Calculated properties

We ran PBE on CaCu5-type LaCo5 in P6/mmm and found that its net magnetization is 1.1 Bohr magnetons per atom. As measured, it has a saturation moment per atom of 1.18 μB (CaCu5 type).

We ran AM05 on Mn$_{2}$SeTe in No. 8 and found that its net magnetization is 0.0 Bohr magnetons per atom.